DFT results

r2SCAN+D3(BJ) gives BaSrAu$_2$Sn [C2, No. 5] (remark: doubtful: it includes the strain energy of another functional's geometry) an energy of mixing from Ba2Au2Sn and Sr2Au2Sn in the Immm structure of 11.09 meV/atom.